{"compound": "MoW₃Te₈", "space_group": "Pm", "method": "DFT (LDA)", "mean density of states in a window of roughly ±0.4 eV centred on EF [states/eV per atom]": 0.324}
{"compound": "CaTe", "space_group": "Fm3̄m", "system": "same cell size and shape as PbTe", "method": "DFT-PBEsol", "calculated smallest valence-to-conduction band gap at the same k-point [eV]": 2.544}
{"compound": "MoSi2-type Al₂Os", "system": "under biaxial strain of +1.6% in the (001) plane", "method": "PET-OMAD-S (machine-learned potential)", "minimum optical phonon frequency ω_min at the Γ point (imaginary modes negative) [cm^-1]": 235.8}
{"compound": "Zr₃HfO₈", "space_group": "I4̄2m", "system": "[110] axis strained uniaxially by +1.5%", "method": "DFT-PBEsol", "length of lattice vector a [Å]": 5.076, "c [Å]": 10.32, "density [g/cm³]": 7.248, "avg. NN distance rNN [Å]": 2.067, "shortest bond length from Zr to its first coordination sphere [Å]": 2.066, "longest Zr–neighbour distance in the first coordination sphere [Å]": 2.096}
{"compound": "GeSnO₂", "space_group": "P4mm", "system": "same cell size and shape as CdSnO₂", "method": "LDA+U", "effective mass of electrons [m_0]": 0.47}
{"compound": "AlCuRu", "space_group": "F4̄3m", "system": "under biaxial strain of +1.5% in the (111) plane", "method": "vdW-DF2", "mean atomic volume [A^3/atom]": 16.7}
{"compound": "L12 ScAl3", "space_group": "Pm-3m", "system": "at 12 GPa", "method": "DFT-PBE", "mean density of states in a window of roughly ±0.2 eV centred on EF [states/eV per atom]": 0.288, "avg. Fermi velocity vF [10⁵ m/s]": 7.902, "isotropically averaged Drude plasma energy [eV]": 5.993, "bulk resistivity × MFP, directional mean [10⁻¹⁶ Ω m²]": 12.47}
{"compound": "NbTaK₂O₆", "space_group": "R3m", "system": "pressurized to 4 GPa", "method": "PET-OMat-S+D3(BJ) (machine-learned potential)", "mean atomic volume [A^3/atom]": 12.7}